TiIn₂CaO₆ [R3] by r2SCAN -> E_f -2.55 eV atom⁻¹
Pb₅Li₂Cl₁₂ [C2/m] by r2SCAN+rVV10 -> E_f -1.55 eV atom⁻¹
Pt₃Na₄ [P6/mmm] by r2SCAN -> E_f -0.27 eV atom⁻¹
Cu8Au2Ge [C2/m] by r2SCAN -> E_f 0.04 eV atom⁻¹
Fr2U2S5 [Cmce] by r2SCAN+rVV10 -> E_f -1.72 eV atom⁻¹
Bi₄AuRh [C2/c] by r2SCAN+rVV10 -> E_f -0.04 eV atom⁻¹
KIn2CrF6 [Pnnm] by r2SCAN+U -> E_f -2.59 eV atom⁻¹
C₂₈H₂₆N₄NiO₁₀ [P1̄] by r2SCAN+rVV10 -> E_f -0.34 eV atom⁻¹
AuPt₂La₂ [P4/mbm] by r2SCAN -> E_f -1.13 eV atom⁻¹
V₂PuRb₃O₈ [P3̄m1] by r2SCAN+U -> E_f -2.65 eV atom⁻¹
Au₂Pd₅La [I4/mmm] by r2SCAN -> E_f -0.46 eV atom⁻¹
Au₂Mg₉Ba [I4₁/amd] by r2SCAN -> E_f -0.32 eV atom⁻¹